DFT results

SiH2I adsorbed on Si-terminated MnP-structured RhSi(011) (b < a < c) precovered with 10.1 F nm⁻², 1.58 nm² cell by rev-vdW-DF2 (remark: the surface itself rearranges; the layer rearranges into a lower form than its reference; the layer has a lower arrangement that the search missed; may include a further rebuilding of the surface) => minimum bond length from adsorbed-species silicon to surface rhodium 2.30 Å, minimum bond length from adsorbed-species hydrogen to surface rhodium 1.68 Å, maximum Si–H bond distance in the adsorbate 1.75 Å, adsorbate Si–I bond length 2.44 Å